DFT results

Compound & Case & Method & Energy cost of deforming the sheet [eV] \\
\hline
one Cu atom on free-standing monolayer 1H-MoS2 with O in place of both S atoms of one column & at the transition state for passing through & r²SCAN+rVV10 & 6.34 \\